DFT results

tetragonal La2MgSi2 (P4/mbm, no. 127)
functional: GGA-PBEsol
enthalpy of formation: -0.68 eV per atom